* a-In-Ga-O (cation ratio In:Ga = 3:1), O atom (bonded to 2 In and 2 Ga; 3.59 Å from the defect) at an O vacancy holding two H (charge +2; as one H on metal and a hydroxyl; the missing O was bonded to 2 In and 2 Ga; nearest metals Ga at 1.8 Å, In at 2.4 Å, Ga at 2.4 Å, In at 2.4 Å and Ga at 3.4 Å): LAK on r2SCAN geometries (remark: such values missed their lab check; a learned potential made the glass) quadrupole coupling C_Q of ¹⁷O -1.89 MHz